Simulation summary

formula	symmetry	functional	result
LiMn6Bi6	#189	DFT (PBE)	density 9.13 g/cm³; energy above competing phases 249 meV/atom; cohesive energy 2.91 eV/atom; states at Fermi level 0.45 per eV per atom
Rb2CuVS4	#22	r2SCAN+rVV10	computed band gap 1.26 eV